Simulation summary

LC-ωPBE-D3(BJ)/SMD//B3LYP-D4 with no outer waters gives the aqueous conversion of [TaO(C7H4O3)(OH)2(H2O)]⁻ (distorted octahedral, singlet, ligand bound by 1 carboxyl O and 1 phenolic O) to [TaO(C7H4O3)(OH)2]⁻ (square pyramidal, singlet, ligand bound by 1 carboxyl O and 1 phenolic O) (balanced by liquid water; ligand, in any protonation state: salicylate) (remark: not checked against measurements) a standard Gibbs free energy change at 25 °C of 4.9 kJ mol⁻¹.
r2SCAN-D4/SMD//B3LYP-D4 with no outer waters gives the aqueous conversion of [Cu(NH2OH)3]⁺ (trigonal planar, singlet, ligand bound by 3 amine N, protonated at O on N ×3) to [Cu(NH2OH)3]⁺ (T-shaped, singlet, ligand bound by 1 O on N and 2 amine N, protonated at O on N ×2 and amine N) (ligand, in any protonation state: hydroxylamine) (remark: not checked against measurements) a standard Gibbs free energy change at 25 °C of -0.9 kJ mol⁻¹.
r2SCAN-D4/SMD//B3LYP-D4 with no outer waters predicts that the aqueous conversion of [Hf(C6H5O)(OH)(H2O)6]²⁺ (dodecahedral, singlet, ligand bound by 1 phenolic O) to [Hf(C6H5O)(OH)(H2O)4]²⁺ (octahedral, singlet, ligand bound by 1 phenolic O) (balanced by liquid water; ligand, in any protonation state: phenolate) (remark: not checked against measurements) has a standard Gibbs free energy change at 25 °C of 4.1 kJ mol⁻¹.
r2SCAN-D4/SMD//B3LYP-D4 with no outer waters gives the aqueous conversion of [Ce(C3H2O4)3(H2O)2]³⁻ (distorted square antiprismatic, doublet, ligand bound by 6 carboxyl O) to [Ce(C3H2O4)3(H2O)]³⁻ (capped trigonal prismatic, doublet, ligand bound by 6 carboxyl O) (balanced by liquid water; ligand, in any protonation state: malonate) (remark: not checked against measurements; Ce's f orbital was held fixed, which can move it by several kJ/mol) a standard Gibbs free energy change at 25 °C of 2.0 kJ mol⁻¹.
PBE0-D3(BJ)/SMD//B3LYP-D4 with no outer waters predicts that the aqueous conversion of [Zn(C7H3NO4)(H2O)4] (octahedral, singlet, ligand bound by 1 carboxyl O and 1 ring N) to [Zn(C7H3NO4)(H2O)3] (trigonal bipyramidal, singlet, ligand bound by 1 carboxyl O and 1 ring N) (balanced by liquid water; ligand, in any protonation state: dipicolinate) (remark: not checked against measurements) has a standard Gibbs free energy change at 25 °C of -4.9 kJ mol⁻¹.
ωB97M-V/SMD//B3LYP-D4 with no outer waters gives the aqueous conversion of [Pd(C5H7O2)(OH)(H2O)] (square planar, singlet, ligand bound by 2 carbonyl O) to [Pd(C5H7O2)(OH)(H2O)2] (square planar, singlet, ligand bound by 1 C) (balanced by liquid water; ligand, in any protonation state: acetylacetonate) (remark: not checked against measurements) a standard Gibbs free energy change at 25 °C of 27.8 kJ mol⁻¹.
LC-ωPBE-D3(BJ)/SMD//B3LYP-D4 with no outer waters predicts that the aqueous conversion of [Y(HSO4)(H2O)8]²⁺ (tricapped trigonal prismatic, singlet, ligand bound by 1 sulfuryl O, protonated at sulfuryl O) to [Y(HSO4)(H2O)6]²⁺ (dodecahedral, singlet, ligand bound by 2 sulfuryl O, protonated at sulfuryl O) (balanced by liquid water; ligand, in any protonation state: sulfate) (remark: not checked against measurements) has a standard Gibbs free energy change at 25 °C of -12.4 kJ mol⁻¹.
ωB97M-V/SMD//B3LYP-D4 with no outer waters predicts that the aqueous conversion of [MoO(C2H3O2)(OH)2(H2O)2] (distorted octahedral, doublet, ligand bound by 1 carboxyl O) to [MoO(C2H4O2)(OH)3] (trigonal bipyramidal, doublet, ligand bound by 1 carboxyl O, protonated at carboxyl O) (balanced by liquid water; ligand, in any protonation state: acetate) (remark: not checked against measurements) has a standard Gibbs free energy change at 25 °C of 0.0 kJ mol⁻¹.
LC-ωPBE-D3(BJ)/SMD//B3LYP-D4 with no outer waters predicts that the aqueous conversion of [Y(C2H6O7P2)(H2O)7]⁺ (capped square antiprismatic, singlet, ligand bound by 2 phosphoryl O, protonated at alcohol O and phosphoryl O ×2) to [Y(C2H6O7P2)(H2O)5]⁺ (capped trigonal prismatic, singlet, ligand bound by 2 phosphoryl O, protonated at alcohol O and phosphoryl O ×2) (balanced by liquid water; ligand, in any protonation state: 1-hydroxyethane-1,1-diphosphonate) (remark: not checked against measurements) has a standard Gibbs free energy change at 25 °C of -21.8 kJ mol⁻¹.
ωB97M-V/SMD//B3LYP-D4 with no outer waters gives the aqueous conversion of [Ce(C2O4)2(H2O)5] (capped square antiprismatic, singlet, ligand bound by 4 carboxyl O) to [Ce(C2O4)2(H2O)4] (square antiprismatic, singlet, ligand bound by 4 carboxyl O) (balanced by liquid water; ligand, in any protonation state: oxalate) (remark: not checked against measurements) a standard Gibbs free energy change at 25 °C of -3.7 kJ mol⁻¹.
ωB97M-V/SMD//B3LYP-D4 with no outer waters predicts that the aqueous conversion of [Hf(HPO4)2(OH)(H2O)2]⁻ (pentagonal bipyramidal, singlet, ligand bound by 4 phosphoryl O, protonated at phosphoryl O ×2) to [Hf(HPO4)(H2PO4)(OH)2(H2O)3]⁻ (pentagonal bipyramidal, singlet, ligand bound by 2 phosphoryl O, protonated at phosphoryl O ×3) (balanced by liquid water; ligand, in any protonation state: phosphate) (remark: not checked against measurements) has a standard Gibbs free energy change at 25 °C of 18.4 kJ mol⁻¹.
r2SCAN-D4/SMD//B3LYP-D4 with no outer waters gives the aqueous conversion of [Pb(C2HO4)(H2O)2]⁺ (distorted seesaw, singlet, ligand bound by 2 carboxyl O, protonated at carboxyl O) to [Pb(C2HO4)(H2O)3]⁺ (square pyramidal, singlet, ligand bound by 2 carboxyl O, protonated at carboxyl O) (balanced by liquid water; ligand, in any protonation state: oxalate) (remark: not checked against measurements) a standard Gibbs free energy change at 25 °C of 11.2 kJ mol⁻¹.
r2SCAN-D4/SMD//B3LYP-D4 with no outer waters predicts that the aqueous conversion of [Cr(NH3)(H2O)5]²⁺ (octahedral, quintet) to [Cr(NH3)(H2O)4]²⁺ (square pyramidal, quintet) (balanced by liquid water) (remark: not checked against measurements) has a standard Gibbs free energy change at 25 °C of -1.3 kJ mol⁻¹.
LC-ωPBE-D3(BJ)/SMD//B3LYP-D4 with no outer waters gives the aqueous conversion of [Mo(C2H5O7P2)(OH)(H2O)3]⁻ (octahedral, quartet, ligand bound by 2 phosphoryl O, protonated at alcohol O and phosphoryl O) to [Mo(C2H4O7P2)(H2O)4]⁻ (octahedral, quartet, ligand bound by 2 phosphoryl O, protonated at alcohol O) (balanced by liquid water; ligand, in any protonation state: 1-hydroxyethane-1,1-diphosphonate) (remark: not checked against measurements) a standard Gibbs free energy change at 25 °C of 4.6 kJ mol⁻¹.
ωB97M-V/SMD//B3LYP-D4 with 12 explicit outer waters and a learned potential's vibrations gives the aqueous conversion of [Cu(C3H5O3)(H2O)2] (T-shaped, singlet, ligand bound by 1 carboxyl O, protonated at alcohol O) to [Cu(C3H5O3)(H2O)] (linear, singlet, ligand bound by 1 carboxyl O, protonated at alcohol O) (balanced by liquid water; ligand, in any protonation state: L-lactate) (remark: not checked against measurements; unsure by about 10 kJ/mol) a standard Gibbs free energy change at 25 °C of 7.0 kJ mol⁻¹.
ωB97M-V/SMD//B3LYP-D4 with no outer waters gives the aqueous conversion of [TaO(C6H5O7)(OH)2]²⁻ (distorted octahedral, singlet, ligand bound by 1 alcohol O and 2 carboxyl O, protonated at carboxyl O) to [Ta(C6H5O7)(OH)4]²⁻ (octahedral, singlet, ligand bound by 1 alcohol O and 1 carboxyl O, protonated at carboxyl O) (balanced by liquid water; ligand, in any protonation state: citrate) (remark: not checked against measurements) a standard Gibbs free energy change at 25 °C of 28.4 kJ mol⁻¹.
r2SCAN-D4/SMD//B3LYP-D4 with no outer waters predicts that the aqueous conversion of [Ge(C6H4O2)2(OH)(H2O)]⁻ (octahedral, singlet, ligand bound by 4 phenolic O) to [Ge(C6H4O2)(C6H5O2)(OH)2]⁻ (trigonal bipyramidal, singlet, ligand bound by 3 phenolic O, protonated at phenolic O) (balanced by liquid water; ligand, in any protonation state: catecholate) (remark: not checked against measurements) has a standard Gibbs free energy change at 25 °C of 13.6 kJ mol⁻¹.
PBE0-D3(BJ)/SMD//B3LYP-D4 with no outer waters predicts that the aqueous conversion of [Sb(C2H3O2)2(OH)(H2O)] (seesaw, singlet, ligand bound by 2 carboxyl O) to [Sb(C2H3O2)2(OH)] (seesaw, singlet, ligand bound by 3 carboxyl O) (balanced by liquid water; ligand, in any protonation state: acetate) (remark: not checked against measurements) has a standard Gibbs free energy change at 25 °C of -16.0 kJ mol⁻¹.
LC-ωPBE-D3(BJ)/SMD//B3LYP-D4 with no outer waters predicts that the aqueous conversion of [GaF3(OH)(H2O)]⁻ (trigonal bipyramidal, singlet) to [GaF3(OH)]⁻ (tetrahedral, singlet) (stoichiometry completed with H₂O(l)) (remark: not checked against measurements) has a standard Gibbs free energy change at 25 °C of -19.1 kJ mol⁻¹.
LC-ωPBE-D3(BJ)/SMD//B3LYP-D4 with no outer waters gives the aqueous conversion of [ReO3(C4H5O6)(H2O)] (distorted octahedral, singlet, ligand bound by 1 alcohol O and 1 carboxyl O, protonated at alcohol O and carboxyl O ×2) to [ReO3(C4H5O6)] (trigonal bipyramidal, singlet, ligand bound by 1 alcohol O and 1 alcohol OH, protonated at carboxyl O ×2 and coordinated alcohol O) (balanced by liquid water; ligand, in any protonation state: L-tartrate) (remark: not checked against measurements) a standard Gibbs free energy change at 25 °C of -10.3 kJ mol⁻¹.
PBE0-D3(BJ)/SMD//B3LYP-D4 with no outer waters predicts that the aqueous conversion of [Hf(C2H3O2)(OH)2(H2O)4]⁺ (distorted dodecahedral, singlet, ligand bound by 2 carboxyl O) to [Hf(C2H3O2)(OH)2(H2O)3]⁺ (octahedral, singlet, ligand bound by 1 carboxyl O) (balanced by liquid water; ligand, in any protonation state: acetate) (remark: not checked against measurements) has a standard Gibbs free energy change at 25 °C of -20.0 kJ mol⁻¹.
ωB97M-V/SMD//B3LYP-D4 with 12 explicit outer waters and a learned potential's vibrations gives the aqueous conversion of [La(C4H3O6)(H2O)6] (tricapped trigonal prismatic, singlet, ligand bound by 1 alcohol O, 1 alcohol OH and 1 carboxyl O, protonated at coordinated alcohol O) to [La(C4H3O6)(H2O)5] (square antiprismatic, singlet, ligand bound by 1 alcohol O, 1 alcohol OH and 1 carboxyl O, protonated at coordinated alcohol O) (balanced by liquid water; ligand, in any protonation state: L-tartrate) (remark: not checked against measurements; unsure by about 10 kJ/mol) a standard Gibbs free energy change at 25 °C of 11.0 kJ mol⁻¹.
ωB97M-V/SMD//B3LYP-D4 with no outer waters predicts that the aqueous conversion of [Fe(C2H7NO)(OH)(H2O)2]⁺ (distorted trigonal bipyramidal, quintet, ligand bound by 1 alcohol OH and 1 amine N, protonated at coordinated alcohol O) to [Fe(C2H7NO)(OH)(H2O)4]⁺ (octahedral, quintet, ligand bound by 1 amine N, protonated at alcohol O) (balanced by liquid water; ligand, in any protonation state: ethanolamine) (remark: not checked against measurements) has a standard Gibbs free energy change at 25 °C of 6.3 kJ mol⁻¹.
r2SCAN-D4/SMD//B3LYP-D4 with no outer waters predicts that the aqueous conversion of [Sr(NH2OH)(OH)(H2O)6]⁺ (dodecahedral, singlet, ligand bound by 1 amine N, protonated at O on N) to [Sr(NH2O)(H2O)6]⁺ (capped octahedral, singlet, ligand bound by 1 O on N) (balanced by liquid water; ligand, in any protonation state: hydroxylamine) (remark: not checked against measurements) has a standard Gibbs free energy change at 25 °C of 15.1 kJ mol⁻¹.
ωB97M-V/SMD//B3LYP-D4 with no outer waters gives the aqueous conversion of [WO3(C2H3NO2)]²⁻ (distorted trigonal bipyramidal, singlet, ligand bound by 1 O on N and 1 carbonyl O) to [WO3(C2H3NO2)(H2O)]²⁻ (octahedral, singlet, ligand bound by 1 O on N and 1 carbonyl O) (balanced by liquid water; ligand, in any protonation state: acetohydroxamate) (remark: not checked against measurements) a standard Gibbs free energy change at 25 °C of 14.7 kJ mol⁻¹.
LC-ωPBE-D3(BJ)/SMD//B3LYP-D4 with no outer waters predicts that the aqueous conversion of [Ni(C5H7O2)2(H2O)2] (octahedral, triplet, ligand bound by 4 carbonyl O) to [Ni(C5H7O2)2(H2O)] (square pyramidal, triplet, ligand bound by 4 carbonyl O) (balanced by liquid water; ligand, in any protonation state: acetylacetonate) (remark: not checked against measurements) has a standard Gibbs free energy change at 25 °C of 8.3 kJ mol⁻¹.
r2SCAN-D4/SMD//B3LYP-D4 with no outer waters gives the aqueous conversion of [MoO2(C2HO4)(C2H2O4)(C2O4)]⁻ (distorted octahedral, singlet, ligand bound by 4 carboxyl O, protonated at carboxyl O ×3) to [MoO2(C2HO4)3(H2O)]⁻ (octahedral, singlet, ligand bound by 3 carboxyl O, protonated at carboxyl O ×3) (balanced by liquid water; ligand, in any protonation state: oxalate) (remark: not checked against measurements) a standard Gibbs free energy change at 25 °C of 16.8 kJ mol⁻¹.
LC-ωPBE-D3(BJ)/SMD//B3LYP-D4 with no outer waters predicts that the aqueous conversion of [Ca(NH2OH)(OH)(H2O)6]⁺ (dodecahedral, singlet, ligand bound by 1 amine N, protonated at O on N) to [Ca(NH2OH)(OH)(H2O)4]⁺ (octahedral, singlet, ligand bound by 1 amine N, protonated at O on N) (balanced by liquid water; ligand, in any protonation state: hydroxylamine) (remark: not checked against measurements) has a standard Gibbs free energy change at 25 °C of -18.6 kJ mol⁻¹.
LC-ωPBE-D3(BJ)/SMD//B3LYP-D4 with no outer waters gives the aqueous conversion of [Y(SO4)2(H2O)7]⁻ (capped square antiprismatic, singlet, ligand bound by 2 sulfuryl O) to [Y(SO4)2(H2O)5]⁻ (capped trigonal prismatic, singlet, ligand bound by 2 sulfuryl O) (balanced by liquid water; ligand, in any protonation state: sulfate) (remark: not checked against measurements) a standard Gibbs free energy change at 25 °C of -22.9 kJ mol⁻¹.
LC-ωPBE-D3(BJ)/SMD//B3LYP-D4 with no outer waters gives the aqueous conversion of [Hg(C2H3N3)2(H2O)3]²⁺ (distorted square pyramidal, singlet, ligand bound by 2 ring N, protonated at ring N ×2) to [Hg(C2H3N3)2(H2O)2]²⁺ (seesaw, singlet, ligand bound by 2 ring N, protonated at ring N ×2) (balanced by liquid water; ligand, in any protonation state: 1,2,4-triazole) (remark: not checked against measurements; a structure keeps a stray imaginary mode) a standard Gibbs free energy change at 25 °C of -17.1 kJ mol⁻¹.
LC-ωPBE-D3(BJ)/SMD//B3LYP-D4 with no outer waters predicts that the aqueous conversion of [Ce(C2O4)(OH)(H2O)5]⁺ (square antiprismatic, singlet, ligand bound by 2 carboxyl O) to [Ce(C2O4)(OH)(H2O)4]⁺ (pentagonal bipyramidal, singlet, ligand bound by 2 carboxyl O) (balanced by liquid water; ligand, in any protonation state: oxalate) (remark: not checked against measurements) has a standard Gibbs free energy change at 25 °C of -11.7 kJ mol⁻¹.
LC-ωPBE-D3(BJ)/SMD//B3LYP-D4 with no outer waters gives the aqueous conversion of [Cu(C6H15NO3)(H2O)]²⁺ (trigonal bipyramidal, doublet, ligand bound by 3 alcohol OH and 1 amine N, protonated at coordinated alcohol O ×3) to [Cu(C6H15NO3)(H2O)2]²⁺ (octahedral, doublet, ligand bound by 3 alcohol OH and 1 amine N, protonated at coordinated alcohol O ×3) (balanced by liquid water; ligand, in any protonation state: triethanolamine) (remark: not checked against measurements; a structure keeps a stray imaginary mode) a standard Gibbs free energy change at 25 °C of 7.1 kJ mol⁻¹.